Simulation summary

silicon (Fd-3m), In_Si at the (111) CTB, charge state 0, with its electron or hole retained, as under heavy doping
functional: r2SCAN (VASP)
V_rel (far from the fault): 11.4 Å3

bixbyite indium(III) oxide (Ia-3), vacancy–magnesium defect pair (Vac(In)–Mg(In)), at the global minimum of its migration energy profile
functional: DFT-r2SCAN
remark: the pair may not be bound; a rival form or path lies close; an unsure charge correction; not checked against measurements
relaxation volume for q = -4, EF at the VBM: 7.0 Å3
trace of the relaxation volume tensor for q = -4, EF at the CBM: -14.6 Å3